First-principles data

Compound & Case & Functional & Remark & Result \\
\hline
clean Mo(110) & surface Mo atom (bonded to 10 Mo, and to O of the adsorbate; 0.1 Å above the adsorbate-free surface's top heavy atom) beside intact adsorbed NO, coverage 0.89 × 10¹⁴ cm⁻² & PBEsol ΔSCF on r²SCAN+rVV10 geometries & - & Mo 3d5/2 core-level binding energy relative to E$_{F}$ (calibrated against one experimental peak) 227.82 eV; Mo 3d5/2 CLS relative to the substrate component -0.08 eV \\
monoclinic HfO2(010) between Mo(110) electrodes & Mo atom (bonded to 1 O at 2.07 Å and 9 Mo at 2.57 to 3.18 Å; in the electrode's outer plane) in a stack & r²SCAN ΔSCF & atoms' shifts narrowly missed their lab check; one small model of the interface & Mo 3d5/2 core-level binding energy referenced to E$_{F}$ and calibrated against one experimental peak 228.21 eV; ΔBE (Mo 3d, vs. electrode-interior mean) 0.07 eV \\
4H-SiC(0001) surface whose top silicon atoms each carry one chemisorbed OH & Mo atom (in ClMoO2; bonded to 2 O and Cl, and to 3 O of the surface) of the adsorbed product of the step O-H* + MoO2Cl2 → O-MoO2Cl* + HCl, coverage 1.02 × 10¹⁴ cm⁻² & r²SCAN ΔSCF on r²SCAN+rVV10 geometries & its lab check passed, but had no case like this; an idealized termination; its calibration, in a metal, may not carry over; the product may have lower forms; less sure, as electrons probably drifted into a level that the hole pulls down; functionals disagree widely; less sure for a transition metal in a compound & Mo 3d5/2 core-level binding energy (CLBE, from the surface's pre-adsorption vacuum level, aligned to one measured peak) 237.01 eV \\